| Compound | Case | Method | Remark | Segregation energy relative to the most stable bulk Mo site (negative = bound) [eV] |
|---|---|---|---|---|
| interstitial N at the asymmetric 52.2° grain boundary (3 -4 0)/(2 -11 10) (Σ75) in bcc Mo | site ranked 104 of 147 from the most stable by a learned potential, 0.67 solute atoms per nm² | r²SCAN | not checked against measurements | -0.66 |